DFT results

Task: estimate the DFT-r2SCAN result for Pt₆IrRh in No. 123.
Answer: field gradient Vzz (Rh) -0.70 ×10²¹ V/m² and field gradient's asymmetry (Rh) 0.00

Task: estimate the r2SCAN+rVV10 result for SnLa₂Te₅ in No. 55.
Answer: field gradient Vzz (La) -3.43 ×10²¹ V/m², field gradient's asymmetry (La) 0.66, quadrupole coupling size (La) 17.1 MHz and highest NQR line (La) 3.50 MHz

Q: What does DFT-r2SCAN give for CoSr₂LiN₂ in No. 136?
A: The field gradient Vzz (Li) is -0.67 ×10²¹ V/m², the field gradient's asymmetry (Li) is 0.06, the quadrupole coupling size (Li) is 0.648 MHz, the highest NQR line (Li) is 0.324 MHz, the field gradient Vzz (Sr) is -7.72 ×10²¹ V/m² and the field gradient's asymmetry (Sr) is 0.00.

Task: estimate the r2SCAN+rVV10 result for Ba5YSe6 in C2/m.
Answer: field gradient Vzz (Y) 0.21 ×10²¹ V/m² and field gradient's asymmetry (Y) 0.51

Task: estimate the r2SCAN+U result for double perovskite IrFeSr₂O₆ in No. 12.
Answer: field gradient Vzz (Sr) -1.80 ×10²¹ V/m², field gradient's asymmetry (Sr) 0.54, quadrupole coupling size (Sr) 13.3 MHz, highest NQR line (Sr) 2.16 MHz, field gradient Vzz (Fe) -0.36 ×10²¹ V/m² and field gradient's asymmetry (Fe) 0.58

Q: What does DFT-r2SCAN give for AlZn₂CuSr in No. 44?
A: The field gradient Vzz (Sr) is 2.12 ×10²¹ V/m², the field gradient's asymmetry (Sr) is 0.15, the quadrupole coupling size (Sr) is 15.6 MHz, the highest NQR line (Sr) is 2.60 MHz, the field gradient Vzz (Cu) is 0.72 ×10²¹ V/m² and the field gradient's asymmetry (Cu) is 0.38.

Q: What does DFT-r2SCAN give for Ti3RhGa2 in P4/mmm?
A: The field gradient Vzz (Rh) is 3.81 ×10²¹ V/m², the field gradient's asymmetry (Rh) is 0.27, the field gradient Vzz (Ga) is -7.95 ×10²¹ V/m², the field gradient's asymmetry (Ga) is 0.00, the quadrupole coupling size (Ga) is 32.9 MHz and the highest NQR line (Ga) is 16.4 MHz.

Q: What does DFT-r2SCAN give for G-phase Fe₁₆Ta₆Si₇ in No. 225?
A: The field gradient Vzz (Ta) is 7.23 ×10²¹ V/m², the field gradient's asymmetry (Ta) is 0.00, the quadrupole coupling size (Ta) is 555 MHz and the highest NQR line (Ta) is 119 MHz.

Q: What does DFT-r2SCAN give for YBaF₅ in No. 123?
A: The field gradient Vzz (Ba) is 1.92 ×10²¹ V/m², the field gradient's asymmetry (Ba) is 0.00, the quadrupole coupling size (Ba) is 11.0 MHz, the highest NQR line (Ba) is 5.48 MHz, the field gradient Vzz (Y) is 3.10 ×10²¹ V/m² and the field gradient's asymmetry (Y) is 0.00.

Task: estimate the r2SCAN+rVV10 result for PuSc₂Cl₆ in No. 12.
Answer: field gradient Vzz (Sc) -1.03 ×10²¹ V/m², field gradient's asymmetry (Sc) 0.31, quadrupole coupling size (Sc) 5.48 MHz and highest NQR line (Sc) 1.16 MHz

Q: What does DFT-r2SCAN give for GaVMn₂ in No. 123?
A: The field gradient Vzz (Mn) is -1.76 ×10²¹ V/m², the field gradient's asymmetry (Mn) is 0.26, the quadrupole coupling size (Mn) is 14.0 MHz, the highest NQR line (Mn) is 4.15 MHz, the field gradient Vzz (V) is -0.74 ×10²¹ V/m² and the field gradient's asymmetry (V) is 0.00.

Q: What does DFT-r2SCAN give for ZnPt₄Pd₄ in No. 139?
A: The field gradient Vzz (Pd) is 2.25 ×10²¹ V/m², the field gradient's asymmetry (Pd) is 0.94, the quadrupole coupling size (Pd) is 35.9 MHz, the highest NQR line (Pd) is 9.59 MHz, the field gradient Vzz (Zn) is -0.85 ×10²¹ V/m² and the field gradient's asymmetry (Zn) is 0.00.

Q: What does DFT-r2SCAN give for BaCaGa2Al2 in P-3m1?
A: The field gradient Vzz (Ba) is -6.80 ×10²¹ V/m², the field gradient's asymmetry (Ba) is 0.00, the quadrupole coupling size (Ba) is 38.8 MHz, the highest NQR line (Ba) is 19.4 MHz, the field gradient Vzz (Ca) is -0.14 ×10²¹ V/m² and the field gradient's asymmetry (Ca) is 0.00.

Q: What does DFT-r2SCAN give for tetragonal YOF in No. 129?
A: The field gradient Vzz (F) is -0.46 ×10²¹ V/m² and the field gradient's asymmetry (F) is 0.00.

Task: estimate the DFT-r2SCAN result for SnNi₁₂B₅ in No. 71.
Answer: field gradient Vzz (Sn) -7.00 ×10²¹ V/m² and field gradient's asymmetry (Sn) 0.96

Task: estimate the DFT-r2SCAN result for In₈Ag₄La in No. 139.
Answer: field gradient Vzz (Ag) 1.46 ×10²¹ V/m² and field gradient's asymmetry (Ag) 0.97

Q: What does DFT-r2SCAN give for Ag₂Y₃Si₃ in No. 63?
A: The field gradient Vzz (Ag) is -3.33 ×10²¹ V/m² and the field gradient's asymmetry (Ag) is 0.17.

Q: What does DFT-r2SCAN give for Eu₃LiSiO₄Cl₃ in No. 53?
A: The field gradient Vzz (Si) is 0.49 ×10²¹ V/m² and the field gradient's asymmetry (Si) is 0.63.

Q: What does r2SCAN+rVV10 give for SrSn2Sb in P4/mmm?
A: The field gradient Vzz (Sb) is 26.9 ×10²¹ V/m², the field gradient's asymmetry (Sb) is 0.00, the quadrupole coupling size (Sb) is 353 MHz and the highest NQR line (Sb) is 106 MHz.

Q: What does r2SCAN+rVV10 give for Na8OI3Br3 in R-3m?
A: The field gradient Vzz (O) is -0.46 ×10²¹ V/m², the field gradient's asymmetry (O) is 0.00, the quadrupole coupling size (O) is 0.282 MHz, the highest NQR line (O) is 0.085 MHz, the field gradient Vzz (I) is 9.65 ×10²¹ V/m² and the field gradient's asymmetry (I) is 0.36.

Task: estimate the DFT-r2SCAN result for Rb₂GeCl₂F₄ in No. 12.
Answer: field gradient Vzz (F) 15.1 ×10²¹ V/m² and field gradient's asymmetry (F) 0.08

Task: estimate the r2SCAN+U result for FeBi₂YO₆ in No. 146.
Answer: field gradient Vzz (Y) 6.44 ×10²¹ V/m², field gradient's asymmetry (Y) 0.00, field gradient Vzz (Fe) 2.74 ×10²¹ V/m² and field gradient's asymmetry (Fe) 0.00

Q: What does DFT-r2SCAN give for K3Au5In in Imma?
A: The field gradient Vzz (In) is 5.99 ×10²¹ V/m², the field gradient's asymmetry (In) is 0.97, the quadrupole coupling size (In) is 112 MHz and the highest NQR line (In) is 17.2 MHz.

Q: What does r2SCAN+rVV10 give for C₁₀H₈Br₂N₂Pb in No. 15?
A: The field gradient Vzz (N) is -7.17 ×10²¹ V/m², the field gradient's asymmetry (N) is 0.11, the quadrupole coupling size (N) is 3.54 MHz, the highest NQR line (N) is 2.75 MHz, the field gradient Vzz (Pb) is -14.0 ×10²¹ V/m² and the field gradient's asymmetry (Pb) is 0.36.